{"formula": "TiN(001)/a-Al₂O₃/TiN(001) MIM structure", "case": "Ti atom (bonded to 1 O at 1.97 Å and 5 N at 2.05 to 2.21 Å; bonded to the added O; in the electrode's outer plane) at interstitial O (1.9 Å into the amorphous Al2O3 from the electrode's outer plane) in a stack", "xc": "r2SCAN ΔSCF", "remark": "atoms' shifts narrowly missed their lab check; one small model of the interface; the stack has a lower, rebuilt form; includes a wider rearrangement of the stack", "change in the same atom's Ti 2p binding energy on introducing the defect [eV]": 0.29}
{"formula": "beta-Si₃N₄", "case": "defect pair of a substitutional Ti impurity at the Si site and a substitutional Mg impurity at the Si site, charge -2, atom: Ti with 4 N at 1.77 to 1.92 Å, part of the defect", "xc": "HSE06 ΔSCF on r2SCAN geometries", "remark": "such values missed their lab check, which had only other elements", "Ti 2p core-level shift with respect to Ti_Si in the 0 charge state [eV]": -1.48}